First-principles data

Formula, Space group, Case, Theory, Result
Al2InP2As, Cm, -, PET-OMat-S (machine-learned potential), bulk modulus K 69 GPa
Al3OsU2, P63/mmc, -, rVV10, ΔH_f -0.32 eV atom⁻¹
FePd2Pt2, Cm, -, EAM (force field), mean atomic volume 14.0 A^3/atom
VMo6, R-3m, "(0001) surface, 12.6 Å film", r2SCAN, work function Φ 3.97 eV